* BiSbNb$_{2}$O$_{8}$ in Cm, #8, superlattice period 2 + 2: r2SCAN average distance from Bi to its 7 nearest neighbors 2.462 Å, average distance from Sb to its 7 nearest neighbors 2.418 Å